Simulation summary

Nb<sub>2</sub>VGe<sub>6</sub> in C222, orthorhombic by HSE12s => DOS within ~0.4 eV of E<sub>F</sub> 0.311 states/eV per atom
Si<sub>5</sub>C in P-3m1, trigonal, Ge<sub>C</sub> center, on 1 of 6 sublattice sites by DFT (PBEsol) => DOS within ~0.4 eV of E<sub>F</sub> 0.114 states/eV per atom
cubic Laves phase TaCr<sub>2</sub>, Cd<sub>Ta</sub> center, on 1 of 8 sublattice sites by DFT (PBEsol) => DOS within ~0.4 eV of E<sub>F</sub> 0.860 states/eV per atom
WPtCu in P4/nmm, neutral Pt vacancy, 54-atom cell by r2SCAN meta-GGA => DOS within ~0.4 eV of E<sub>F</sub> 0.403 states/eV per atom
MgY<sub>6</sub>Ru<sub>5</sub> in C2/m, monoclinic, Fe<sub>Ru</sub> center (site 3 of 3), on 1 of 10 sublattice sites by DFT (PBEsol) => DOS within ~0.4 eV of E<sub>F</sub> 0.727 states/eV per atom, degree of spin polarisation around E<sub>F</sub> -22.13 %, total magnetization of the cell 1.802 μ_B, maximum spin magnetic moment on a single atom 2.044 μ_B
Mg<sub>3</sub>YPd<sub>4</sub> in P4/mmm, tetragonal, neutral V<sub>Mg</sub> center (site 3 of 3), 32-atom host supercell by mBEEF => DOS within ~0.4 eV of E<sub>F</sub> 0.392 states/eV per atom
Ta6Mo5Co in Immm by WC => DOS within ~0.4 eV of E<sub>F</sub> 0.645 states/eV per atom
Y3Zn2Al7 in C2/m, Ti substituting for Y (16-fold site), 1 in 9 by HSE06 hybrid DFT => DOS within ~0.4 eV of E<sub>F</sub> 0.329 states/eV per atom
Sc<sub>3</sub>Ni<sub>8</sub>Sn in Cm, monoclinic by r2SCAN+rVV10 => DOS within ~0.4 eV of E<sub>F</sub> 0.824 states/eV per atom
NbWSi<sub>3</sub>C<sub>5</sub> in P3m1, trigonal, P<sub>C</sub> center (site 4 of 5), on 1 of 20 sublattice sites by optB86b-vdW => DOS within ~0.4 eV of E<sub>F</sub> 0.347 states/eV per atom
Sr3RhN3 in P63/m, In substituting for Rh, 1 in 4 by DFT (PBEsol) => DOS within ~0.4 eV of E<sub>F</sub> 0.615 states/eV per atom
BaRhCu<sub>2</sub> in R3m, rhombohedral, Cs<sub>Ba</sub> center, on 1 of 8 sublattice sites by DFT (PBEsol) => DOS within ~0.4 eV of E<sub>F</sub> 0.559 states/eV per atom
Ba<sub>3</sub>CuIn in C2/m, monoclinic by r2SCAN meta-GGA => DOS within ~0.4 eV of E<sub>F</sub> 0.993 states/eV per atom
Pt2NiZn in P4/mmm, neutral H interstitial, 32-atom cell by DFT (PBEsol) => DOS within ~0.4 eV of E<sub>F</sub> 0.898 states/eV per atom, degree of spin polarisation around E<sub>F</sub> -6.86 %, total magnetization of the cell 2.998 μ_B, maximum spin magnetic moment on a single atom 0.285 μ_B
Sc<sub>2</sub>NiIn in P4/mmm, tetragonal, neutral V<sub>In</sub> center, 32-atom host supercell by DFT (PBEsol) => DOS within ~0.4 eV of E<sub>F</sub> 0.750 states/eV per atom
Zr<sub>6</sub>N<sub>2</sub>O in Pnnm, orthorhombic, neutral B<sub>i</sub> center, 36-atom host supercell by HSE06 hybrid DFT => DOS within ~0.4 eV of E<sub>F</sub> 0.447 states/eV per atom